{"formula": "Ni5PdFe4", "sg": "Pmmm", "case": "V_Ni^{0} (site 2 of 3), supercell size: 40 atoms", "xc": "GGA-PBEsol", "density of states within about 0.4 eV of the Fermi energy [states/eV per atom]": 0.928, "spin polarization around the Fermi energy [%]": -38.42, "net magnetic moment of the simulation cell (spin only) [μB]": 55.66, "largest single-site spin moment (m_max) [μB]": 2.782}
{"formula": "CoVS3", "sg": "P21/m", "case": "(100) surface, 5.8 Å film", "xc": "r²SCAN+rVV10", "surface energy [J/m^2]": 1.09}
{"formula": "Al7Cu2La2Ca", "sg": "C2/m", "case": "Cu_La^{0}, 36-atom supercell, referenced to the pure elements", "xc": "GGA-PBEsol", "formation energy E_f [eV]": 2.18}
{"formula": "AlZn2PdPt2Ti3", "sg": "Amm2", "xc": "optPBE-vdW", "density of states within about 0.4 eV of the Fermi energy [states/eV per atom]": 0.681}
{"formula": "ZnRu2Nb", "sg": "Immm", "xc": "AM05", "theoretical electronic band gap [eV]": 0.00}
{"formula": "Ag3Au2La3", "sg": "P31m", "case": "Pd_Au, 1 of 6 replaced", "xc": "r²SCAN+SOC", "density of states within about 0.4 eV of the Fermi energy [states/eV per atom]": 0.706}
{"formula": "AuLa2Ge", "sg": "P2_1/m", "case": "Au_Ge^{0}, 32-atom supercell, referenced to the pure elements", "xc": "r2SCAN meta-GGA", "formation energy E_f [eV]": 0.13}
{"formula": "Hf7TiTa4Fe4", "sg": "C2/m", "xc": "MACE-MPA-0 (machine-learned potential)", "formation energy [eV per atom]": -0.06}